Simulation summary

| Crystal | Symmetry | Method | Average DOS within approximately ±0.4 eV of the Fermi level [states/eV per atom] |
|---|---|---|---|
| Ba2Ga3Al | Fmmm | WC | 0.622 |